compound	case	theory	remark	log10 of the zero-point-corrected reverse rate per second (at 125 °C)	log10 of the zero-point-corrected reverse rate per second (at 400 °C)
silicon dangling bond back-bonded to three silicon atoms near the interface of Al2O3 with Si(001)	0.5 Å into the Si from interface 2, the lower (001) face of Si against Al2O3, total charge 0, reaction: among the atoms of Si-Cl + H2O, a step that breaks Si-Cl, Al-O and O-H and forms Si-O, Al-Cl and O-H	RPBE + transition-state theory with a kT/h prefactor	one path at one site in one model; a more direct path may be much lower; the products have a lower arrangement; not checked against measurements	1.5	6.4